| Compound | Symmetry | Case | Theory | Remark | Result |
|---|---|---|---|---|---|
| tetragonal (P42/nmc) HfO2 with Gd on 12.5% of the cation sites and compensating vacancies on 3.12% of the O sites | - | clamped to the polar phase's (111) plane at 0% biaxial strain, in its own lowest orientation, one quasi-random Hf28Gd4O62 cell | GGA-PBEsol | not checked against measurements; the tetragonal cell is distorted, and is tetragonal only on average | one third of the trace of the optical dielectric tensor 5.06 |
| YAl3N4 | Cm | Bi on the Al site, ordered alloy, 2a site coordinated by 4 N at an average distance of 1.96 Å, under the growth conditions most favorable for this defect, Δμ_Bi = 0 eV and Δμ_Al = -2.23 eV relative to the elemental phases | r²SCAN with HSE06 band edges | a lower state may be missing; the host itself is unstable; the chemical potentials are unsure; an unsure finite-size correction; not checked against measurements | formation energy (charge -4, Fermi level at VBM) 15.88 eV |
| AlH2(CH3) adsorbed on Al/Cu-terminated θ-CuAl2 (101) slab | - | - | RPBE//rev-vdW-DF2 | the same calculation in rev-vdW-DF2 missed its lab check on binding energies | free energy of adsorption with harmonic vibrational contributions at 200 °C and 10 Pa 0.16 eV; free energy of adsorption with harmonic vibrational contributions at 300 °C and 10 Pa 0.42 eV; free energy of adsorption with harmonic vibrational contributions at 400 °C and 10 Pa 0.68 eV |
| rutile tin dioxide | - | Ir on the Sn site, charge +2, spin 1/2, about D2h symmetry, nucleus: Sn with 6 O at 2.04 to 2.16 Å, 3.75 Å from the atom with the most spin, mean of 4 alike | PBEsol on HSE06 geometries | - | net unpaired spin inside the atomic Voronoi polyhedron 0.000 electrons |
| Cu | Fm-3m | Co-F pair (Co on Cu's site and F on Cu's site), 108-site supercell, 4.05 Å apart, on lattice sites 3.57 Å apart, sharing no host neighbours | r²SCAN | a lower filling of the d orbitals may be missing | Co site moment, m(Co) 1.86 μ_B; F site moment, m(F) 0.00 μ_B |
| amorphous Ru50Nb50 | - | melt-quenched | GGA-PBEsol | a learned potential made the glass | shortest Nb–Nb distance 2.58 Å; d_min(Nb–Ru) 2.38 Å; shortest Ru–Ru distance 2.43 Å |
| free-standing (101) slab of polar orthorhombic (Pca21) ZrO2 with 12 cation layers | - | 1 O²⁻ relocated to the positive face from the negative face for every 74 Å², 1 by 2 surface cell, polar direction parallel to c | r²SCAN+rVV10 | not checked against measurements; rough, as the bare film leaves this phase | reaction energy ΔE_r for placing charges on the bare slab's two surfaces (per pair, exothermic if negative) 0.470 eV |
| free-standing (001) slab of polar orthorhombic (Pca21) HfO2 with 6 cation layers | - | polar axis ∥ c, H2O coverage of 1 per 26 Å² cell on each face, face signs from as-cut P | r²SCAN+rVV10 | not checked against measurements; the film left that phase as it relaxed, and what it became depends on the search; sensitive to the arrangement of H; the k-mesh can miss a band edge | χ (P⁺ surface) 1.97 eV |
| heavily Se-doped InN (P6₃mc) at a doping level of 8.9×10²⁰ cm⁻³ (2.78% of N replaced) | - | non-SOC calculation, ordered array of neutral impurities, host at its undoped r2SCAN lattice constants | r²SCAN | the same calculation in HSE06 missed its lab check | Drude effective mass in the c direction of the dopant-free host with the same number of electrons in rigid bands 0.402 m_0; in-plane (⊥ c) electron optical mass for the rigid-band host at equal carrier concentration 0.440 m_0 |
| the reaction Ir(hfac)(CO)2* → Ir(CF3C(O)CC(CF3)O)(CO)2* + H* on Ir(211) precovered with 7.7 CO per nm² | - | 1.82 nm² cell, hfac: hexafluoroacetylacetonate | optB88-vdW//rev-vdW-DF2 | the same calculation in rev-vdW-DF2 missed its lab check on clean surfaces' barriers | transition-state level on the energy profile, with the gas-phase reactant as zero 0.21 eV; change in transition-state energy from the clean surface, with both energies relative to the gas 2.69 eV |
| H2O on Ru(10-15) with 1.2 DMBD nm⁻² preadsorbed | - | 1.69 nm² cell, dmbd: 2,3-dimethylbutadiene | optB88-vdW//rev-vdW-DF2 | the same calculation in rev-vdW-DF2 missed its lab check on clean surfaces | adsorption energy (negative values indicate binding) -0.81 eV |
| Mo_i in amorphous Y2Si2O7 | - | charge state 0, averaged over the lowest-energy site in each cell | r²SCAN+rVV10 on r²SCAN geometries | not checked against measurements; a learned potential made the glass | solution energy relative to bulk Mo 3.77 eV; solution energy relative to an isolated Mo atom -2.22 eV |
| amorphous Ga-Zn-O with Ga:Zn = 2:1 | - | O atom (of a hydroxyl; neighbours Ga at 1.88 Å (which has 5 O), Zn at 2.01 Å (3 O); H at 0.969 Å; 0.97 Å from the defect) at interstitial H (charge -1; as a hydroxyl; nearest metals Ga at 2.4 Å, Zn at 2.5 Å, Zn at 3.1 Å, Ga at 3.1 Å and Zn at 3.2 Å) | r²SCAN | not checked against measurements; a learned potential made the glass; it may ionize in a larger cell; metals trap two of the electrons; without the cell's charged background, about 0.2 eV higher per unit of positive charge; with the core hole its sign may differ | initial-state contribution to the O 1s binding energy shift from the average over O atoms in the defect-free film 0.04 eV; change in the atom's initial-state O 1s binding energy on introducing the defect 0.27 eV |
| tungsten (W) | Im-3m | periodically ordered alloy containing 1 Zn_W per 16 W lattice sites, neutral W15Zn supercell, space group Pm-3m, uniaxial tension along [100], transverse stresses relaxed | r²SCAN | not checked against measurements; earlier instabilities weren't tested | theoretical tensile strength, taken at the first true-stress peak 25.6 GPa; engineering tensile strain at peak stress 15 %; change in ideal tensile strength relative to the pure host -20.7 % |
| splitting of chemisorbed SiHBr3 into adsorbed SiHBr2 and a bromine adatom on Si-terminated Mo5Si3(110) | - | - | RPBE//rev-vdW-DF2 | the reactant is unbound in this method, so this means little | activation energy from the adsorbed reactant 0.43 eV |
| wurtzite aluminum nitride | P6_3mc | O-Sc pair (O_N–Sc_Al), charge 0, spin 1/2, about C1 symmetry, nucleus: Al with 4 N at 1.87 to 1.90 Å, 5.31 Å from the atom with the most spin | PBEsol on HSE06 geometries | - | ²⁷Al nuclear quadrupole coupling constant (NQCC) 2.00 MHz; net unpaired spin inside the atomic Voronoi polyhedron 0.012 electrons |
| H2 adsorbed on Si-terminated NiSi2(111) with 15.6 × 10¹⁴ atoms/cm² of predeposited Si | - | 1.15 nm² surface supercell | rev-vdW-DF2 | this method missed its lab check on clean surfaces | adsorption energy (negative values indicate binding) -0.04 eV; change in E_ads with respect to the pristine surface (positive = less strongly bound) 0.01 eV |
| formation of [Mn(C2H5O7P2)(OH)(H2O)3]⁻ and 2 H2O from aqueous [Mn(H2O)6]³⁺ and C2H4O7P2⁴⁻ | - | ligand, in any protonation state: 1-hydroxyethane-1,1-diphosphonate | r²SCAN-D4/SMD//B3LYP-D4 with 12 explicit outer waters | the same calculation in ωB97M-V/SMD missed its lab check; the method's mean absolute error on like measurements is 2.9 log units | common logarithm of the equilibrium binding constant at 25 °C 27.5 |
| electron-impact appearance of Cl⁺ from gaseous ScCl3(py), with neutral ScCl2(py) and 2 e⁻ as co-products | - | py: pyridine | r²SCAN-D4//ωB97X-D3(BJ) | not checked against measurements | thermodynamic threshold (T = 0 K) 18.33 eV |
| Ir vacancy hopping along the symmetric Σ3 (112)[1-10] tilt boundary in CsCl-structure IrAl | - | - | r²SCAN | not checked against measurements | E_seg relative to the same defect in bulk IrAl (negative = bound) 0.31 eV |
| adsorbed SiCl4 on the Ni/Si-terminated (111) surface of NiSi at a cyclopentadienyl precoverage of 1.9 nm⁻² | - | 1.54 nm² surface supercell | r²SCAN+rVV10//rev-vdW-DF2 | the same calculation in rev-vdW-DF2 missed its lab check on clean surfaces | adsorption energy (negative values indicate binding) -0.50 eV |
| amorphous oxide with a metal composition of In:Ga:Zn = 3:2:1 | - | O atom (neighbours Ga at 1.86 Å (which has 4 O), In at 2.14 Å (5 O), In at 2.17 Å (5 O); 2.06 Å from the defect) at an O vacancy (charge +2; the missing O was bonded to 3 In; nearest metals In at 2.0 Å, In at 2.3 Å, In at 2.4 Å, Ga at 3.1 Å and Ga at 3.4 Å), broadened by 1 eV, energy scale aligned to the experimental peak of ZnO | r²SCAN with a full core hole | not checked against measurements; a learned potential made the glass | oxygen K-edge photoabsorption cross section at peak 1 of 3 1.02 Mb; maximum cross-section σ_max of O K-edge absorption peak 2 of 3 0.63 Mb; O K-edge XAS peak height (absolute cross section, 3rd of 3 peaks) 0.42 Mb |
| the intermediate in the aqueous oxidation of the Si-Ge bond of Si(GeH3)2(OH)-GeH3 (a cluster model of SiGe) by peracetic acid with HF | - | 3 further explicit waters, etchant at 1 mol/L, its parts already together, multistep oxidation; at this point: adduct | B3LYP-D4/C-PCM | - | Si-Ge bond distance (bond to the leaving group) 2.429 Å |
| HZO (HfZrO4) | Pc | Al-W pair (Al_Zr–W_Hf), polar orthorhombic phase, Hf and Zr in alternate (001) planes, charge 0, spin 1/2, about C1 symmetry, nucleus: Al with 5 O at 1.81 to 2.06 Å, part of the defect, 3.86 Å from the atom with the most spin | DD-PBE0 on HSE06 geometries | - | ²⁷Al nuclear quadrupole coupling constant (NQCC) 6.90 MHz; net unpaired spin inside the atomic Voronoi polyhedron 0.000 electrons |
| gaseous SiBr4 | - | name: silicon tetrabromide | binary-encounter-Bethe (BEB) theory on Hartree-Fock orbitals with an ωB97M-V threshold | this method missed its lab check | peak electron-impact TICS 17.8 Å² |
| amorphous In-Ga-O with In:Ga = 1:5 | - | O atom (of a hydroxyl; neighbours Ga at 1.86 Å (which has 5 O), In at 2.26 Å (6 O); H at 0.982 Å; 0.98 Å from the defect) at interstitial H (charge +1; as a hydroxyl; nearest metals Ga at 2.3 Å, Ga at 2.5 Å, Ga at 2.7 Å, In at 2.9 Å and In at 3.1 Å) | HSE06 on r²SCAN geometries | such values missed their lab check; a learned potential made the glass | ¹⁷O NMR quadrupolar coupling parameter C_Q -5.29 MHz; quadrupole asymmetry parameter η 0.88 |
| Si3N4 (amorphous, surface NH2: 4.3 nm⁻², surface NH: 4.3 nm⁻²) | - | etch step (*N)Si(OH)3 + H2O(g) → *NH + Si(OH)4(g) (H2O breaking the last Si-N back bond, with a neighbouring group of the surface as the proton's relay; once the site has reacted with 2 H2O), Si site with initial Si-O bond lengths of 1.62, 1.64 and 1.64 Å and Si-N of 1.75 Å, cleavage of the 1.75 Å bond, 1.16 nm² surface cell | transition-state theory on rev-vdW-DF2//r²SCAN+rVV10 | r2SCAN+rVV10 missed its lab check on barriers; its edge-sharing tetrahedra may be unusually reactive; one patch of a glass that a learned potential made; one site of one small amorphous model; the surface is metastable, as it has a lower form | log10 of the elementary-step rate per free surface site in s⁻¹ from the gas at p = 1 Torr and T = 25 °C -9.0; log10 of the elementary-step rate per free surface site in s⁻¹ from the gas at p = 1 Torr and T = 250 °C -3.7; log10 of the elementary-step rate per free surface site in s⁻¹ from the gas at p = 1 Torr and T = 600 °C -0.8; log10 of the rate constant in s⁻¹ for reaction from the adsorbed state at 25 °C -6.9; log10 of the rate constant in s⁻¹ for reaction from the adsorbed state at 250 °C 1.8; log10 of the rate constant in s⁻¹ for reaction from the adsorbed state at 600 °C 6.5 |
| amorphous Ga-Zn-O with Ga:Zn = 1:2 | - | Zn atom (bonded to 4 O at 1.91 to 2.04 Å), no defects, quench #3 | HSE06 on r²SCAN geometries | such values missed their lab check; a learned potential made the glass | nuclear quadrupole coupling constant C_Q of ⁶⁷Zn 16.5 MHz |
| hexagonal La2O3(0001) hydroxylated to 10.0 OH groups/nm² | - | C atom (bonded to H and 2 C; one of 3 alike) of intact adsorbed pyridine, coverage 0.83 × 10¹⁴ cm⁻² | r²SCAN+rVV10 | one of several forms of this termination; the surface is metastable, as it has a lower form | d_C-H 1.08 Å; internuclear distance of the carbon-carbon bond 1.39 Å; Δz above the uppermost heavy atom of the adsorbate-free surface 3.0 Å |
| 4H-silicon carbide | P6_3mc | Al-vacancy pair (Al_Si–V_C), 4H polytype, charge -1, on the C site with 4 Si at 1.88 to 1.90 Å and the Si site with 4 C at 1.88 to 1.89 Å, atom: Al with 3 C at 1.97 to 2.04 Å, part of the defect | HSE06 ΔSCF on r²SCAN geometries | such values missed their lab check, which had only other elements; the ground state's spin is unsure | Al 2p core-level binding energy shift relative to substitutional Al on the Si site in charge state -1 0.71 eV |
| ruthenium aluminide (RuAl) | Pm-3m | N-vacancy pair (N_i–V_Ru) | r²SCAN + defect scattering theory | not checked against measurements | dρ_0/dc (c → 0) 10.1 μΩ cm per at.% |
| a-Si:H with C_H = 10 at.% (simulation cell: H12Si108) | - | reaction Si-Si + CH3OH → Si-OCH3 + H-Si of one molecule with one Si-Si bond, averaged over 3 representative bonds | rev-vdW-DF2 on r²SCAN+rVV10 geometries | barely checked against measurements; a learned potential made the glass; some cells of the glass have a lower form; probably about 0.2 eV too low, to judge by coupled cluster on molecules; many such bonds gave no path; at some sites the attacked bond doesn't fully break; at some sites a higher saddle may lie on the way | E_TS (vs. free gas + empty glass) 2.63 eV |